Simulation summary

| Formula | Symmetry | Case | Theory | Result |
|---|---|---|---|---|
| ScSbSe₃ | P2₁/m | -1% [100] uniaxial strain | r²SCAN+D3(BJ) | elastic strain energy 0.600 meV per atom; longitudinal stress in uniaxial tension (+) or compression (−) -0.737 GPa |
| Bi₂OS₂ | P4/nmm | -3% (110) biaxial strain | rVV10 | elastic strain energy 20.55 meV per atom; ⟨σ_∥⟩ (tension positive) -5.177 GPa |
| Bi₄MgO₈ | P1̄ | +2% (001) biaxial strain | PBEsol | elastic strain energy 5.929 meV per atom; ⟨σ_∥⟩ (tension positive) 3.019 GPa |
| CdCu₂SiS₂Te₂ | C2 | +1% [001] uniaxial strain | r²SCAN+D3(BJ)-ATM | elastic strain energy 0.349 meV per atom; longitudinal stress in uniaxial tension (+) or compression (−) 0.492 GPa |